{"compound": "bare Mo(110) vs. GaN(0001), surface Ga atoms ¾ OH-capped and ¼ H₂O-capped", "system": "initial uptake of Mo(CO)6 with no inhibitor, 10 Pa precursor partial pressure", "method": "transition-state theory on optB88-vdW//r²SCAN+rVV10 (no better than guessing on published processes)", "remark": "r2SCAN+rVV10 missed its lab check on sticking probabilities; first steps on ideal surfaces, not a film's selectivity; the slab has a lower form; this approach missed its lab check on selectivity; uptake on Mo(110) may be too high", "log10(R_Mo(110)/R_GaN) for uptake at 150 °C": 15.0, "log10(R_Mo(110)/R_GaN) for uptake at 250 °C": 12.9, "log10(R_Mo(110)/R_GaN) for uptake at 350 °C": 11.5}